| Compound | Space group | Case | Functional | Remark | Result |
|---|---|---|---|---|---|
| Fe | Im-3m | brittle cleavage along a (100) sheet of Si solutes occupying Fe lattice sites, 3.22 Si atoms/nm² (1 per 4 primitive surface cells), charge-neutral supercell, cleaved between atomic layers 1.39 Å apart | PBEsol | not checked against measurements | energy per unit cross-sectional area to cleave into two relaxed surfaces 5.89 J m-2 |
| H-covered 3C-SiC(001)-2×1 | - | band of the bend of SiH bonded to two C and Si (the higher in wavenumber of 2 such; 3 modes per cell) at the reacting site before the step CH3(g) + H* → CH4(g) (at a surface Si atom), 1.5 nm² cell | r²SCAN+rVV10 | not checked against measurements; less sure, as it couples to atoms that were held | IR intensity per cell with the field normal to the surface 0.5 km/mol |
| amorphous In-Zn-O with In:Zn = 1:5 | - | O atom (bonded to 1 In and 3 Zn at 1.98 to 2.17 Å), pristine, quenched model 3 | LAK on r²SCAN geometries | such values missed their lab check; a learned potential made the glass | C_Q (e²qQ/h) of ¹⁷O 1.27 MHz |
| β-Ga2O3 | C2/m | Ca-on-Ga substitution adjacent to a Mg-on-Ga substitution (CaGa–MgGa), global-minimum configuration found for each charge state | HSE06 | the pair may not be bound; the supercell may bias an open shell's anisotropy; its two charges lie on unlike sites or axes; a charge isn't stable at this strain; not checked against measurements | ε(0/-1) − E_VBM at +2% biaxial (001) strain 1.180 eV |
| bare W(110) | - | surface W atom (bonded to 10 W, and to C of the adsorbate; 0.1 Å above the adsorbate-free surface's top heavy atom; one of 2 alike) beside the adsorbed product of the step Ni(CO)4 → Ni(CO)3* + CO*, coverage 0.88 per nm² | r²SCAN+rVV10 | the product may have lower forms | shortest W–W bond length 2.71 Å; maximum W–W bond length 3.19 Å; W–C(ads) bond length 1.99 Å |
| a free-standing (100) film of 6 cation layers cut from polar orthorhombic (Pca21) Hf0.5Zr0.5O2 | - | polar axis c, Hf and Zr in alternate planes, 1×2 cell, bare, doped with 2 Sm for Hf and 1 O vacancy per 51 Å² cell, dopants in the second cation layer at the face with the lower vacuum level before doping | r²SCAN+rVV10 | this method missed its lab check; the doped film is only metastable with the dopants in the middle; includes a rearrangement of a face with the dopants in the middle | E_seg, energy with the dopants at the segregated site minus that with them at the film center -0.101 eV per Sm |
| layered hexagonal phase of AlN containing magnesium at 8.33% and hafnium at 8.33% of the cation sites, constrained to stay flat | - | wz (0001) in-plane lattice, ε∥ = +2%, 1 SQS, Al40Mg4Hf4N48 | r2SCAN | not checked against measurements | a-axis lattice parameter 3.238 Å; cell length c 4.382 Å |
| t-phase HfO2 (P42/nmc) with 12.5% Gd (cation-site basis) and 3.12% compensating O vacancies (O-site basis) | - | 0% biaxial strain relative to the polar phase's (111) plane, lowest-energy orientation for this phase, one Hf28Gd4O62 SQS cell | r²SCAN+rVV10 | not checked against measurements; the tetragonal cell is distorted, and is tetragonal only on average | min(apc, bpc, cpc) 5.121 Å; median of the three pseudocubic lattice parameters 5.129 Å; long-axis lattice parameter of the pseudocubic cell 5.133 Å |